DFT results

Crystal	Space group	System	Theory	Result
Co2AgCu	R-3m	-	PBEsol+DMFT	maximum long-time d-shell magnetic moment in the paramagnetic phase 1.304 Bohr magnetons; largest unscreened (instantaneous) d-shell local moment 1.761 Bohr magnetons; quasi-particle mass in units of the bare band mass 4.194
FeAl	Pm-3m	osmium incorporated on the iron sublattice, 1 of 16 replaced	PBEsol+DMFT	maximum long-time d-shell magnetic moment in the paramagnetic phase 0.700 Bohr magnetons; largest unscreened (instantaneous) d-shell local moment 1.775 Bohr magnetons
Ta3Cr5N4	P4mm	-	PBEsol+DMFT	maximum long-time d-shell magnetic moment in the paramagnetic phase 2.310 Bohr magnetons; largest unscreened (instantaneous) d-shell local moment 2.815 Bohr magnetons
Mn4Ni3Pd	I4/mmm	-	PBEsol+DMFT	maximum long-time d-shell magnetic moment in the paramagnetic phase 3.660 Bohr magnetons; largest unscreened (instantaneous) d-shell local moment 3.787 Bohr magnetons
RuCo2Al	Fm-3m	-	PBEsol+DMFT	maximum long-time d-shell magnetic moment in the paramagnetic phase 1.000 Bohr magnetons; largest unscreened (instantaneous) d-shell local moment 1.612 Bohr magnetons; quasi-particle mass in units of the bare band mass 2.859
TiCo7	Fm-3m	neutral Co vacancy (next to 12 Co), 32-atom cell	PBEsol+DMFT	maximum long-time d-shell magnetic moment in the paramagnetic phase 0.635 Bohr magnetons; largest unscreened (instantaneous) d-shell local moment 1.621 Bohr magnetons
Ba2RhNi (11-20)	R3m	film 4.2 angstroms in thickness	PBEsol+DMFT	maximum long-time d-shell magnetic moment in the paramagnetic phase 0.686 Bohr magnetons; largest unscreened (instantaneous) d-shell local moment 1.026 Bohr magnetons; quasi-particle mass in units of the bare band mass 2.324
Y2RuCo	-	(110) surface slab, thickness of about 7 Å, with substitution of the outermost Co by Fe	PBEsol+DMFT	maximum long-time d-shell magnetic moment in the paramagnetic phase 2.408 Bohr magnetons; largest unscreened (instantaneous) d-shell local moment 2.609 Bohr magnetons
Nb2WGe2	P4/mbm	-	PBEsol+DMFT	maximum long-time d-shell magnetic moment in the paramagnetic phase 0.100 Bohr magnetons; largest unscreened (instantaneous) d-shell local moment 1.719 Bohr magnetons; quasi-particle mass in units of the bare band mass 1.065
TaMnCo2	Fm-3m	-	PBEsol+DMFT	maximum long-time d-shell magnetic moment in the paramagnetic phase 3.534 Bohr magnetons; largest unscreened (instantaneous) d-shell local moment 3.696 Bohr magnetons
NbPd	P4/mmm	-	PBEsol+DMFT	maximum long-time d-shell magnetic moment in the paramagnetic phase 0.164 Bohr magnetons; largest unscreened (instantaneous) d-shell local moment 1.762 Bohr magnetons; quasi-particle mass in units of the bare band mass 1.135
Zr6VSb2	P31m	-	PBEsol+DMFT	maximum long-time d-shell magnetic moment in the paramagnetic phase 0.287 Bohr magnetons; largest unscreened (instantaneous) d-shell local moment 1.928 Bohr magnetons
Mo3VS6Se2	P3m1	-	PBEsol+DMFT	maximum long-time d-shell magnetic moment in the paramagnetic phase 0.528 Bohr magnetons; largest unscreened (instantaneous) d-shell local moment 1.836 Bohr magnetons
MgPd5Te	P4/mmm	chlorine incorporated on the tellurium sublattice, 1 of 4 replaced	PBEsol+DMFT	maximum long-time d-shell magnetic moment in the paramagnetic phase 0.015 Bohr magnetons; largest unscreened (instantaneous) d-shell local moment 0.613 Bohr magnetons
L12 Fe3Ge	-	bismuth incorporated on the iron sublattice, with 8.33% bismuth	PBEsol+DMFT	maximum long-time d-shell magnetic moment in the paramagnetic phase 2.023 Bohr magnetons; largest unscreened (instantaneous) d-shell local moment 2.459 Bohr magnetons
α-K3NiO2	-	-	PBEsol+DMFT	maximum long-time d-shell magnetic moment in the paramagnetic phase 1.037 Bohr magnetons; largest unscreened (instantaneous) d-shell local moment 1.189 Bohr magnetons
CoFe	Pm-3m	beryllium incorporated on the iron sublattice, 1 of 16 replaced	PBEsol+DMFT	maximum long-time d-shell magnetic moment in the paramagnetic phase 2.338 Bohr magnetons; largest unscreened (instantaneous) d-shell local moment 2.639 Bohr magnetons
TaNb3O8 (001)	Immm	film 3.5 angstroms in thickness	PBEsol+DMFT	maximum long-time d-shell magnetic moment in the paramagnetic phase 0.950 Bohr magnetons; largest unscreened (instantaneous) d-shell local moment 1.707 Bohr magnetons; quasi-particle mass in units of the bare band mass 1.604
CoNi2Cu	P4/mmm	-	PBEsol+DMFT	maximum long-time d-shell magnetic moment in the paramagnetic phase 1.120 Bohr magnetons; largest unscreened (instantaneous) d-shell local moment 1.693 Bohr magnetons
GdMnSi	P4/nmm	Ge substituting for Si, 1 in 8	PBEsol+DMFT	maximum long-time d-shell magnetic moment in the paramagnetic phase 2.056 Bohr magnetons; largest unscreened (instantaneous) d-shell local moment 2.689 Bohr magnetons
CoGa2Al6	P-62m	-	PBEsol+DMFT	maximum long-time d-shell magnetic moment in the paramagnetic phase 0.042 Bohr magnetons; largest unscreened (instantaneous) d-shell local moment 1.297 Bohr magnetons; quasi-particle mass in units of the bare band mass 1.052
Co4Al3Ge	Pmmm	-	PBEsol+DMFT	maximum long-time d-shell magnetic moment in the paramagnetic phase 0.299 Bohr magnetons; largest unscreened (instantaneous) d-shell local moment 1.346 Bohr magnetons
VAu3	Pm-3m	-	PBEsol+DMFT	maximum long-time d-shell magnetic moment in the paramagnetic phase 3.338 Bohr magnetons; largest unscreened (instantaneous) d-shell local moment 3.490 Bohr magnetons
Ca4NiO6	R-3c	-	PBEsol+DMFT	maximum long-time d-shell magnetic moment in the paramagnetic phase 0.000 Bohr magnetons; largest unscreened (instantaneous) d-shell local moment 1.185 Bohr magnetons